DFT results

## Na$_{2}$FeC$_{5}$N$_{6}$H$_{4}$O$_{3}$ [Pnnm], -2% biaxial strain in the (001) plane
DFT-r2SCAN results
remark: doubtful
harmonic average of the effective mass of holes over crystal directions: 5.658 m_0

## MgP$_{2}$Pb [I-42d]
DFT (LDA) results
harmonic average of the effective mass of holes over crystal directions: 0.134 m_0
median of the optical transition energies: 2.562 eV

## MgPb$_{4}$SSe$_{4}$ [I4/m], +1% biaxial strain in the (001) plane
DFT-r2SCAN results
harmonic average of the effective mass of holes over crystal directions: 0.230 m_0

## CaCu$_{2}$SSe$_{3}$Si [Cm]
DFT-r2SCAN results
harmonic average of the effective mass of holes over crystal directions: 0.697 m_0
G$_{Hill}$: 17.61 GPa
isotropic Young's modulus in the Voigt–Reuss–Hill (VRH) scheme: 48.08 GPa
Poisson's ratio (Voigt–Reuss–Hill average): 0.365
polycrystalline longitudinal sound velocity: 4.356 km/s

## AsFSe [P6$_{3}$mc]
DFT-PBEsol results
harmonic average of the effective mass of holes over crystal directions: 1.042 m_0
G$_{Hill}$: 15.94 GPa
isotropic Young's modulus in the Voigt–Reuss–Hill (VRH) scheme: 40.13 GPa
elastic constant C$_{11}$: 110.8 GPa
elastic constant C$_{12}$: 29.56 GPa

## F$_{3}$HLi$_{4}$ [Pm-3m], +1.5% uniaxial strain along [111]
WC results
harmonic average of the effective mass of holes over crystal directions: 2.101 m_0
ΔE vs. the undeformed cell: 0.802 meV atom⁻¹
uniaxial stress (+ tensile, − compressive): 2.020 GPa

## CsGaTe$_{2}$ [Ama2]
DFT-r2SCAN results
harmonic average of the effective mass of holes over crystal directions: 0.924 m_0

## post-perovskite gallium oxide
DFT-PBEsol results
harmonic average of the effective mass of holes over crystal directions: 1.250 m_0

## Al$_{2}$F$_{8}$Hf [C2/m], +2% biaxial strain in the (010) plane, other dimensions held
TM results
harmonic average of the effective mass of holes over crystal directions: 1.858 m_0

## Al$_{5}$AsP$_{2}$Sb$_{2}$ [Imm2], at 3 GPa
DFT-PBEsol results
harmonic average of the effective mass of holes over crystal directions: 0.253 m_0

## Ca$_{2}$HfO$_{6}$Ti [I4/m]
vdW-DF2 results
remark: doubtful
harmonic average of the effective mass of holes over crystal directions: 0.779 m_0

## As$_{3}$Ga$_{5}$In$_{3}$P$_{5}$ [Pmm2]
DFT-r2SCAN results
harmonic average of the effective mass of holes over crystal directions: 0.193 m_0
median of the optical transition energies: 4.460 eV

## CdC2N2S2 [C2/c]
DFT (LDA) results
harmonic average of the effective mass of holes over crystal directions: 1.436 m_0

## CsSeTl [P4/nmm]
DFT (LDA) results
remark: doubtful
harmonic average of the effective mass of holes over crystal directions: 1.061 m_0

## At$_{2}$FLa [R3m]
vdW-DF2 results
harmonic average of the effective mass of holes over crystal directions: 0.603 m_0
G$_{Hill}$: 9.26 GPa
isotropic Young's modulus in the Voigt–Reuss–Hill (VRH) scheme: 24.28 GPa
elastic constant C$_{11}$: 58.77 GPa
elastic constant C$_{12}$: 26.40 GPa

## potassium hexafluorostannate [Fm-3m]
DFT-r2SCAN results
remark: doubtful
harmonic average of the effective mass of holes over crystal directions: 3.986 m_0